Calculated properties

Within harmonic transition-state theory on r²SCAN+rVV10//rev-vdW-DF2, MoOF3(a) → MoOF2(a) + F(a) on the Mo(111) facet (remark: the same calculation in rev-vdW-DF2 missed its lab check on barriers; no saddle was found on the path) is found to have a base-10 logarithm of the per-site reverse rate constant in s⁻¹ at 300 °C and unit coverages of 9.0.